r2SCAN+rVV10 gives a (211)-oriented La3Au3Bi4 surface [I-43d] (Au termination above Bi) a work function of 4.36 eV.

r2SCAN+rVV10 gives a (010)-oriented Ca3YSe4 surface [Cmmm] (Ca2Se2 termination above CaYSe2) a work function of 2.12 eV.

r2SCAN gives a (111)-oriented Co2B surface [Fddd] (Co termination above 2 Co) a work function of 4.32 eV.

r2SCAN predicts that a (010)-oriented Sc3Se4 surface [Cmmm] (ScSe2 termination above Sc2Se2) has a work function of 4.39 eV.

r2SCAN gives the (10-11) surface of IrSn4 [P3121] (ending in Sn (out of 4 Sn) over Sn) a work function of 4.07 eV.

r2SCAN gives the (001) surface of Ca5Ga3 [I4/mcm] (ending in Ga over 2 Ca) a work function of 3.75 eV.

r2SCAN gives the (001) surface of LaAgIn2 [Cmcm] (ending in LaAg over In) a work function of 2.66 eV.

r2SCAN gives a (110)-oriented La5RuSn2 surface [Pbam] (Sn termination above half a layer of La and Sn) a work function of 3.28 eV.

r2SCAN gives a (100)-oriented W2FeB2 surface [P4/mbm] (Fe termination above B) a work function of 4.24 eV.

r2SCAN gives the (001) surface of ZrAg2 [I4/mmm] (ending in Ag over Zr) a work function of 4.48 eV.

r2SCAN gives a (310)-oriented Mg2VRh5B2 surface [P4/mbm] (V2Rh2B2 termination above Mg) a work function of 4.56 eV.

r2SCAN gives the (0001) surface of Sc5Ga3 [P63/mcm] (ending in Sc3Ga3 over 2 Sc) a work function of 3.76 eV.

r2SCAN gives a (100)-oriented U4Tc7Si6 surface [Im-3m] (Si termination above U4Tc2) a work function of 3.74 eV.

r2SCAN predicts that a (110)-oriented Ti6In2N surface [I4/mmm] (Ti4N termination above Ti2In2) has a work function of 4.24 eV.

r2SCAN predicts that a (110)-oriented TiW4B6 surface [Cmmm] (half a layer of B termination above W, B and W) has a work function of 4.62 eV.

r2SCAN predicts that the (001) surface of YCr2Si2 [I4/mmm] (ending in half a plane of Y over Si) has a work function of 3.01 eV.